Simulation summary

1. RaSiO₃ (space group P2₁2₁2₁): r²SCAN mass per unit volume 5.88 g/cm³, energy above the convex hull of competing phases -10 meV atom⁻¹, E_coh 6.10 eV per atom
2. Zn₃SeS₂ (space group Cmc2₁): r2SCAN+rVV10 mass per unit volume 4.62 g/cm³, energy above the convex hull of competing phases 7 meV atom⁻¹, E_coh 3.24 eV per atom
3. Nd3IO7 (space group C2221): r²SCAN mass per unit volume 6.54 g/cm³, energy above the convex hull of competing phases 123 meV atom⁻¹
4. LaCuSn (space group P63/mmc): r²SCAN mass per unit volume 7.06 g/cm³, energy above the convex hull of competing phases -50 meV atom⁻¹, E_coh 4.36 eV per atom, N(EF) 0.17 per eV per atom
5. Ir₃Ge (space group I4/mcm): r²SCAN mass per unit volume 18.89 g/cm³, energy above the convex hull of competing phases 71 meV atom⁻¹, E_coh 6.41 eV per atom, N(EF) 0.58 per eV per atom
6. Rb3Na2 (space group Fdd2): r2SCAN+rVV10 mass per unit volume 1.50 g/cm³, E_coh 0.91 eV per atom
7. Ag3Sn2Ge3P6 (space group I-43m): r²SCAN mass per unit volume 5.47 g/cm³, energy above the convex hull of competing phases -12 meV atom⁻¹, E_coh 3.43 eV per atom
8. K3V3O8 (space group P-3m1): r2SCAN+U mass per unit volume 3.25 g/cm³, energy above the convex hull of competing phases -18 meV atom⁻¹
9. Pd2Sb (space group I4/mmm): r²SCAN mass per unit volume 10.69 g/cm³, energy above the convex hull of competing phases 74 meV atom⁻¹, E_coh 3.95 eV per atom, N(EF) 0.37 per eV per atom; vs expt.: Pd2Sb (naldrettite, Cmc21): density 10.694 g/cm³ (calculated from X-ray cell)
10. Rb₂TaNiSe₄ (space group C2/c): r2SCAN+rVV10 mass per unit volume 5.02 g/cm³, energy above the convex hull of competing phases 18 meV atom⁻¹, E_coh 4.28 eV per atom
11. Ti₂AlB₂ (space group Cmmm): r²SCAN mass per unit volume 4.23 g/cm³, energy above the convex hull of competing phases 24 meV atom⁻¹, E_coh 5.89 eV per atom, N(EF) 0.33 per eV per atom
12. Zr4Ti3 (space group P63/m): r²SCAN mass per unit volume 5.79 g/cm³, energy above the convex hull of competing phases 49 meV atom⁻¹, E_coh 5.21 eV per atom, N(EF) 0.97 per eV per atom
13. InAsTe₃ (space group R3m): optB86b-vdW mass per unit volume 6.48 g/cm³, energy above the convex hull of competing phases 21 meV atom⁻¹
14. beta-MgMoO₄: r²SCAN mass per unit volume 3.81 g/cm³, energy above the convex hull of competing phases -46 meV atom⁻¹, E_coh 5.61 eV per atom
15. ZnGa (space group Cmcm): r²SCAN mass per unit volume 7.01 g/cm³, energy above the convex hull of competing phases 50 meV atom⁻¹, E_coh 2.10 eV per atom, N(EF) 0.27 per eV per atom
16. Ag₂HgSnTe₄ (space group I4̄): r2SCAN+rVV10 mass per unit volume 6.51 g/cm³, energy above the convex hull of competing phases 16 meV atom⁻¹, E_coh 2.71 eV per atom
17. Cs₃BAs₂ (space group C2/c): r²SCAN mass per unit volume 3.90 g/cm³, energy above the convex hull of competing phases -74 meV atom⁻¹, E_coh 2.87 eV per atom; vs expt.: Cs3BAs2 (monoclinic): density 3.929 g/cm³ (single crystal, X-ray density)
18. ThWB₄ (space group Cmmm): r2SCAN+rVV10 mass per unit volume 11.23 g/cm³, energy above the convex hull of competing phases -16 meV atom⁻¹, E_coh 7.23 eV per atom, N(EF) 0.32 per eV per atom; vs expt.: density 11.25 g/cm³ (X-ray density, X-ray diffraction)
19. BaPd(SeO₃)₂ (space group C2/c): r2SCAN+rVV10 mass per unit volume 4.92 g/cm³, energy above the convex hull of competing phases 14 meV atom⁻¹, E_coh 4.32 eV per atom
20. Pb2O3 (space group P21/c): r2SCAN+rVV10 mass per unit volume 10.01 g/cm³, energy above the convex hull of competing phases -5 meV atom⁻¹, E_coh 4.10 eV per atom; vs expt.: density 9.95 g/cm³ (monoclinic)
21. LiHf₃Rh₄ (space group P4/mmm): r²SCAN mass per unit volume 12.25 g/cm³, energy above the convex hull of competing phases 38 meV atom⁻¹, E_coh 6.14 eV per atom, N(EF) 0.42 per eV per atom
22. CuZn2GaTe4 (space group I-4): r²SCAN mass per unit volume 5.75 g/cm³, energy above the convex hull of competing phases 6 meV atom⁻¹, E_coh 2.79 eV per atom
23. Mg₄Te₃S (space group Pmn2₁): r2SCAN+rVV10 mass per unit volume 3.51 g/cm³, energy above the convex hull of competing phases 28 meV atom⁻¹, E_coh 3.40 eV per atom
24. VP₂O₇ (space group P2₁): r2SCAN+U mass per unit volume 2.97 g/cm³, energy above the convex hull of competing phases -10 meV atom⁻¹